First-principles data

With r2SCAN on HSE06 geometries, we obtain for the $\mathrm{As_{O}}$ defect in alpha-alumina (charge 0, spin 1/2, about C2 symmetry, nucleus: Al with 5 O at 1.78 to 2.18 Å, 2.28 Å from the atom with the most spin, mean of 2 alike) (remark: the isotropic part lacks core polarization) a ²⁷Al isotropic hyperfine coupling constant of 67.7 MHz and a ²⁷Al dipolar hyperfine coupling b (A$_∥$ = a$_{iso}$ + 2b) of 6.58 MHz.
With PBEsol on HSE06 geometries, we obtain for a nearest-neighbor $\mathrm{O_{N}}$–$\mathrm{V_{N}}$ pair in AlN (aluminum nitride) (charge +1, spin 1/2, about Cs symmetry, nucleus: Al with 3 N at 1.88 to 1.92 Å, 2.92 Å from the atom with the most spin) (remark: the isotropic part lacks core polarization) a ²⁷Al isotropic hyperfine coupling constant of 37.3 MHz and a ²⁷Al dipolar hyperfine coupling b (A$_∥$ = a$_{iso}$ + 2b) of 7.21 MHz.